Calculated properties

monoclinic Ca6Pd3Pt [P2_1/m, no. 11]
functional: r2SCAN meta-GGA
mean Bader basin volume (Ca): 16.6 Å³
mean Bader basin volume (Pd): 42.5 Å³
mean Bader basin volume (Pt): 39.0 Å³